Q: What does PBEsol give for SrCoCuGe2 [I-4m2] (lattice fixed to that of SrPdCuGe2)?
A: The magnetic moment per atom is 0.16 μB/atom.

Q: What does LDA give for Co5Al [P-62m] ((0001) biaxial strain, ε = -1%)?
A: The magnetic moment per atom is 1.01 μB/atom.

Q: What does r2SCAN give for RaCrS2 [P4/nmm] (+3% biaxial strain in the (001) plane)?
A: The magnetic moment per atom is 1.00 μB/atom.

Q: What does TM give for VGa12 [Im-3]?
A: The magnetic moment per atom is 0.06 μB/atom.

Q: What does PBEsol give for EuHg [Pm-3m] (input space group Pnma, No. 62)?
A: The magnetic moment per atom is 3.50 μB/atom.

Q: What does r2SCAN+rVV10 give for CrPd2O6 [C2/m] (AFM stacking of FM (010) layers)?
A: The magnetic moment per atom is 0.00 μB/atom.

Task: estimate the vdW-DF2 result for Mn2Fe3Pt3 [R-3m] (remark: not the ground state).
Answer: magnetic moment per atom 1.89 μB/atom

Q: What does rMS-RPBEl give for LuNdO2 [R-3m]?
A: The magnetic moment per atom is 0.96 μB/atom.